Simulation summary

* NaCl-type holmium monosulfide, (111) face, terminated by Ho over S and, on the other side, terminated by S over Ho: r2SCAN average surface energy 1.28 J m-2, mean direction-averaged surface stress (tensile positive) 0.2 N/m
* Cu$_2$ZnGeTeS$_3$ (Cm, monoclinic), (20$\bar{1}$) face, terminated by Zn over 2 S and, on the other side, terminated by Cu$_2$TeS over Ge: r2SCAN average surface energy 0.47 J m-2, mean direction-averaged surface stress (tensile positive) 1.0 N/m
* magnesium iridium silicide Mg$_3$Ir$_3$Si$_8$ (F$\bar{4}$3m, cubic), (100) face, terminated by 4 Si over MgIr$_2$ and, on the other side, terminated by 2 Mg over 2 Si: r2SCAN average surface energy 1.48 J m-2, mean direction-averaged surface stress (tensile positive) -0.5 N/m
* ZnSnSbP (Cc), (001) surface, ending in half a plane of SbP over ZnSn: r2SCAN+rVV10 average surface energy 0.81 J m-2, unoccupied surface-state position below the conduction band edge 0.30 eV, mean direction-averaged surface stress (tensile positive) 1.0 N/m
* Nb$_5$MoSn$_2$ intermetallic (P$\bar{4}$m2, tetragonal), (101) face, terminated by 2 Nb over 2 Nb and NbMo and, on the other side, terminated by 2 Sn over NbMo: r2SCAN average surface energy 2.27 J m-2, mean direction-averaged surface stress (tensile positive) 3.2 N/m